DFT results

| formula | symmetry | method | bulk modulus [GPa] | experiment |
|---|---|---|---|---|
| CaCO3 | P21/c | r2SCAN | 108 | CaCO3 (calcite, R-3c): bulk modulus = 76.8 GPa (isotropic polycrystal average) |
| tetragonal calcium fluoride (CaF₂) | P4/mmm, #123 | r2SCAN | 87 | CaF2 (Fm-3m): bulk modulus = 82.74 GPa |
| orthorhombic Li₂Co₂Rh₂Ga₅ intermetallic | Cmcm, #63 | r2SCAN | 134 | - |
| triclinic indium molybdenum oxide (InMoO₃) | P-1, #2 | r2SCAN+U | 152 | - |
| CsOs3W2O14 | R-3m | r2SCAN+U | 37 | - |
| rhombohedral Sb | R-3m, #166 | r2SCAN+D4 | 27 | Sb (trigonal, R-3m): bulk modulus = 38.7 GPa (single crystal, 298 K, Reuss value from single-crystal elastic constants) |
| CoNiSi4 | R-3m | r2SCAN | 188 | - |
| hexagonal Mg₂HfCrC₂N₂ | P6₃/mmc, #194 | r2SCAN | 176 | - |
| monoclinic indium tungsten nitride (InWN₃) | P2₁, #4 | r2SCAN | 63 | - |
| orthorhombic yttrium aluminum oxide (YAlO₃) | Cmcm, #63 | r2SCAN | 213 | YAlO3 (Pnma): bulk modulus = 200.4 GPa |
| monoclinic CaMnSiO₅ | C2/c, #15 | r2SCAN+U | 147 | - |
| ZnGe2Sb2 | C2/m | r2SCAN+rVV10 | 56 | - |